Computed values

According to r2SCAN, La2MgNi2Al3 [Cm] has a mean Bader charge (La) of 1.24 e, a mean Bader charge (Mg) of 1.27 e, a mean Bader charge (Ni) of -2.60 e and a mean Bader charge (Al) of 0.48 e.
According to r2SCAN+rVV10, ThCl4 [I41/a] has a mean Bader charge (Th) of 2.64 e and a mean Bader charge (Cl) of -0.66 e.